r2SCAN meta-GGA run on double perovskite tricalcium tungstate, self-trapped hole polaron finished: trapping energy E_trap = 0.90 eV, height of the level above the top of the valence band = 2.24 eV, lattice distortion energy = 1.34 eV, activation energy for hopping = 0.42 eV
r²SCAN with HSE06 band edges run on 27R-silicon carbide [R3m], boron incorporated on the carbon sublattice (B_C), Wyck. 3a, frac. coords. 0 0 0.03 finished: ZPL energy for electron capture by the 0 charge state = 1.88 eV, relaxation energy E_rel (electron capture, initial charge 0) = 0.33 eV, ⟨ħω⟩ (e⁻ capture, initial q = 0) = 95 meV, lower bound on the Huang–Rhys factor S for electron capture in charge state 0 = 3.5, classical electron capture barrier ΔEb (initial charge 0) = 1.80 eV, emission peak energy for radiative electron capture in charge state 0 = 1.55 eV
r²SCAN with HSE06 band edges run on Ga3 In1 O6 [P-1], magnesium incorporated on the indium sublattice (Mg_In) (remark: further charges may be stable) finished: number of unpaired electrons in the 0 charge state = 1, number of unpaired electrons in the -1 charge state = 0.00
r²SCAN+U run on Ba1 Mn2 O3(001) [Immm], outermost layer Mn, subsurface O, from the bulk band edges finished: electron affinity = 1.89 eV